Simulation summary

cubic Li₃P [Pm3̄n] / DFT-PBEsol (remark: without LO-TO splitting) / top optical phonon 592 cm-1
rhombohedral In₃Ga₂AsSb₄ [R3m] / PET-MAD-S 1.6 (machine-learned potential) (remark: without LO-TO splitting) / top optical phonon 243 cm-1
ZrHfS3Te [P3m1] / rVV10 (remark: without LO-TO splitting) / top optical phonon 311 cm-1
PbSnSSe [R-3m], -3% biaxial strain in the (0001) plane / DFT-PBEsol (remark: without LO-TO splitting) / top optical phonon 230 cm-1
monoclinic Au₄AgIn [C2/m], +1.6% axial strain along [001] at fixed cross-section / PET-OMAD-S (machine-learned potential) (remark: without LO-TO splitting) / top optical phonon 148 cm-1
orthorhombic InGaAl₃N₅ [Imm2] / PET-OMat-S (machine-learned potential) (remark: without LO-TO splitting) / top optical phonon 767 cm-1
Li5PTe [P4/mmm] / MACE-MPA-0 (machine-learned potential) (remark: without LO-TO splitting) / top optical phonon 438 cm-1
cubic BaSrCaFeS₆ [F4̄3m] / DFT-HSE06 (remark: without LO-TO splitting) / top optical phonon 378 cm-1